{"compound": "Ti at the Cu(111)/TaN(0001) coincidence interface with N-terminated WC-type TaN", "system": "solute on the most open Cu site, one per 0.66 nm², 4:3 cell match, 30° rotation, TaN strain -0.6% and -0.6%", "method": "r²SCAN", "remark": "not checked against measurements; an idealized interface, with no sites tried inside the TaN; the two sides sheared, so it depends on the coverage", "ΔE_seg (bulk Cu substitutional reference, negative = exothermic segregation) [eV]": 0.05}
{"compound": "S-doped Σ3 (112)[1-10] symmetric tilt grain boundary of fcc Cu", "system": "replacing copper 1.1 Å from the grain-boundary plane, one solute atom for every 0.63 nm²", "method": "r²SCAN", "remark": "this method missed its lab check", "ΔE_seg (bulk Cu substitutional reference, negative = exothermic segregation) [eV]": -0.50}
{"compound": "Sn impurity at the coincidence-matched Cu(111)/bilayer-graphene heterointerface", "system": "solute density one per 0.66 nm², 12:13 coincidence cell, 16.1° rotation, graphene strained by -1.5% and -1.5%", "method": "RPBE+D4", "remark": "not checked against measurements; an idealized interface, with no sites tried inside the graphene", "solute segregation energy to the lowest-energy site from a substitutional site in bulk Cu (negative if bound) [eV]": -1.24}
{"compound": "zirconium at the coincidence-lattice interface of copper (111) with the nitrogen-terminated (111) face of TiN", "system": "solute on the most open Cu site, one per 0.66 nm², 4:3 cell match, 30° rotation, TiN strain -2.4% and -2.4%", "method": "r²SCAN", "remark": "not checked against measurements; an idealized interface, with no sites tried inside the TiN; the two sides sheared, so it depends on the coverage", "ΔE_seg (bulk Cu substitutional reference, negative = exothermic segregation) [eV]": 0.04}
{"compound": "interfacial Ti in the coincidence cell of Cu(111) on Ta-terminated trigonal Ta2N(0001)", "system": "one solute per 0.72 nm² of interface, lattice-matched at 13:9 surface cells with a 13.9° twist, mismatch strain of -1.2% and -1.2% taken up by Ta2N", "method": "RPBE", "remark": "not checked against measurements; an idealized interface, with no sites tried inside the Ta2N", "solute segregation energy to the lowest-energy site from a substitutional site in bulk Cu (negative if bound) [eV]": -0.42}